Simulation summary

[DFT (PBE)] In6Te2SSe3, atomically thin sheet (remark: doubtful: the cell and its end members may not have kept one structure): enthalpy of mixing from the two-dimensional end members In2TeSe and In2SSe of the same structure type = -6.623 meV atom⁻¹